Simulation summary

Calculations on neutral interstitial O in Y₃Zn₂Ga (P4/mmm) (24-atom host supercell, chemical potentials taken from the elemental phases) with LDA (remark: doubtful: it includes the strain energy of another functional's geometry) yield an E_form of -5.0 eV. Calculations on neutral interstitial Li in Sn₄GeSe₁₀ (P3̄m1) (45-atom host supercell, chemical potentials taken from the elemental phases) with r2SCAN+D3(BJ) yield an E_form of -1.8 eV. With r2SCAN+D3(BJ), we obtain for a neutral Sn-site vacancy (site 2 of 2) in HfZrSn₂S₈ (P2/m) (24-atom host supercell, chemical potentials taken from the elemental phases) an E_form of 4.8 eV. Calculations on a neutral N interstitial in YTe2 (P4/nmm) (24-atom cell, Y-rich) with PBEsol (remark: doubtful) yield an E_form of 3.4 eV. With r2SCAN+D3(BJ), we obtain for a neutral Br-site vacancy in HfTiBr₆ (P3̄1m) (24-atom host supercell, chemical potentials taken from the elemental phases) (remark: doubtful: the reference from which the result counts may be unsound) an E_form of 3.3 eV. Calculations on neutral Zn on the Mg site in MgLaZn₂In (I4̄m2) (25-atom host supercell, chemical potentials taken from the elemental phases) with PBEsol yield an E_form of 0.0 eV. Calculations on a neutral Ge-site vacancy in LaCoGe (P4/nmm) (24-atom host supercell, chemical potentials taken from the elemental phases) with OFR2 (remark: doubtful: it includes the strain energy of another functional's geometry) yield an E_form of 3.5 eV. With BEEF-vdW, we obtain for a neutral Re-site vacancy in a sheet of ReOF₂ (32-atom host supercell, chemical potentials taken from the elemental phases) (remark: doubtful: it includes the strain energy of another functional's geometry) an E_form of 2.8 eV. With OFR2, we obtain for a neutral In-site vacancy in Pt₅InBi (P4/mmm) (28-atom host supercell, chemical potentials taken from the elemental phases) (remark: doubtful: it includes the strain energy of another functional's geometry) an E_form of 2.7 eV. With PET-MAD-S 1.6 (machine-learned potential), we obtain for neutral Zn on the Mg site in MgZn₂S₃ (I4̄m2) (30-atom host supercell, chemical potentials taken from the elemental phases) an E_form of 1.3 eV. With r²SCAN, we obtain for a neutral O-site vacancy (site 1 of 4) in RbLiCd₃O₄ (Cm) (27-atom host supercell, chemical potentials taken from the elemental phases) an E_form of 3.2 eV. Calculations on neutral Si on the Cu site in Cu₂HgSiS₂Se₂ (C2) (32-atom host supercell, chemical potentials taken from the elemental phases) with LDA (remark: doubtful: it includes the strain energy of another functional's geometry) yield an E_form of 2.0 eV.